DFT results

Formula  Symmetry  Functional  Modulus of elasticity in shear [GPa]  Young's modulus of elasticity [GPa]
MnGe7V8O32  Fmm2  r²SCAN+U  140  356